crystal  case  theory  remark  transition level above valence band of monoclinic ZrO2 (+1/0) [eV]
O vacancy near the interface of monoclinic ZrO2(001) on amorphous SiO2  interface 2, 3.5 Å deep in monoclinic ZrO2, 3 bonds to Zr  r²SCAN  one site in one model; a nearby site is lower; a lower state of another sort isn't counted; the same calculation in HSE06 missed its lab check  3.37